First-principles data

formula; case; theory; remark; ¹⁷O QCC (C_Q) [MHz]
In-Ga-Zn oxide (amorphous, 1:3:6 metal atomic ratio); "O atom (bonded to 1 In, 1 Ga and 1 Zn; 3.88 Å from the defect) at interstitial H (charge +1; as a hydroxyl; nearest metals Zn at 2.5 Å, Ga at 2.7 Å, In at 2.8 Å, Zn at 3.0 Å and Zn at 3.1 Å)"; HSE06 on r2SCAN geometries; "such values missed their lab check; a learned potential made the glass"; 5.81